Calculated properties

amorphous InGaZnO4, O atom (bonded to 3 In and 1 Ga; 3.47 Å from the defect) at an O vacancy holding two H (charge +2; as one H on metal and a hydroxyl; the missing O was bonded to 1 In, 1 Ga and 1 Zn; nearest metals Zn at 1.9 Å, Ga at 2.0 Å, In at 2.5 Å, Ga at 2.7 Å and Ga at 3.1 Å) by r²SCAN (remark: such values missed their lab check; a learned potential made the glass; the sign means little, as η is near 1) -> C_Q(¹⁷O) -2.26 MHz, quadrupolar asymmetry 0.94